{"formula": "the gas-phase reaction Hf2Cl8 → 2 HfCl4", "xc": "PBE0-D3(BJ)", "remark": "not checked against measurements", "heat of dissociation at 298 K [kJ mol⁻¹]": 33.8, "ΔrS(298 K, 1 bar) [J/(mol K)]": 153}